{"formula": "HfVInC", "sg": "P6₃mc, hexagonal", "xc": "r2SCAN", "optical dielectric constant (real part, 633 nm)": 6.3, "imaginary part of the dielectric function at 633 nm": 23}
{"formula": "Sc₅RuAu₄", "sg": "P4/mmm, tetragonal", "xc": "r2SCAN", "optical dielectric constant (real part, 633 nm)": -1.4, "imaginary part of the dielectric function at 633 nm": 8.9}